Calculated properties

Q: What does HSE06 on r²SCAN+rVV10 geometries give for antipolar orthorhombic (Pbca) HfO2 with Pb on 9.38% of the cation sites and compensating vacancies on 4.69% of the O sites (stress-free, one quasi-random Hf29Pb3O61 cell) (remark: not checked against measurements)?
A: The offset of the highest occupied level from that of the polar Pca2_1 phase, aligned at the anions is 0.31 eV and the anion-aligned conduction band edge, with the polar Pca21 phase's conduction band edge as zero is 0.08 eV.

Q: What does HSE06 on r²SCAN+rVV10 geometries give for non-polar orthorhombic (Pbcn) Hf0.5Zr0.5O2 with Ge on 18.8% of the cation sites (stress-free, one quasi-random Hf13Zr13Ge6O64 cell) (remark: not checked against measurements; the polar phase is strongly distorted)?
A: The offset of the highest occupied level from that of the polar Pca2_1 phase, aligned at the anions is -0.06 eV and the anion-aligned conduction band edge, with the polar Pca21 phase's conduction band edge as zero is 0.33 eV.

Q: What does HSE06 on r²SCAN+rVV10 geometries give for ZrO2 in the tetragonal P42/nmc phase with 6.25% lanthanum and 6.25% tantalum substitution on the cation sublattice (fully relaxed, single Zr28La2Ta2O64 SQS) (remark: not checked against measurements)?
A: The offset of the highest occupied level from that of the polar Pca2_1 phase, aligned at the anions is -0.14 eV and the anion-aligned conduction band edge, with the polar Pca21 phase's conduction band edge as zero is 0.10 eV.

Q: What does HSE06 on r²SCAN+rVV10 geometries give for P21/c ZrO2 with 3.12% of the cations replaced by Sc and 3.12% by Ta (fully relaxed, single Zr30ScTaO64 SQS) (remark: not checked against measurements)?
A: The offset of the highest occupied level from that of the polar Pca2_1 phase, aligned at the anions is 0.01 eV and the anion-aligned conduction band edge, with the polar Pca21 phase's conduction band edge as zero is -0.14 eV.

Task: estimate the HSE06 on r²SCAN+rVV10 geometries result for vacancy-compensated antipolar Pbca-ZrO2 (6.25 cation% Gd, 6.25 cation% Sc, 3.12% of O sites vacant) (fully relaxed, single Zr28Gd2Sc2O62 SQS) (remark: not checked against measurements; a more distorted form of the stress-free polar phase is lower; 4f levels left out).
Answer: offset of the highest occupied level from that of the polar Pca2_1 phase, aligned at the anions -0.10 eV and anion-aligned conduction band edge, with the polar Pca21 phase's conduction band edge as zero 0.00 eV

Task: estimate the HSE06 on r²SCAN+rVV10 geometries result for non-polar orthorhombic (Pbcn) HfO2 with Sr on 6.25% of the cation sites and compensating vacancies on 3.12% of the O sites, with the dopants filling adjacent cation planes in turn, normal to the polar phase's b axis (stress-free, Hf30Sr2O62 cell) (remark: not checked against measurements).
Answer: offset of the highest occupied level from that of the polar Pca2_1 phase, aligned at the anions -0.43 eV and anion-aligned conduction band edge, with the polar Pca21 phase's conduction band edge as zero -0.24 eV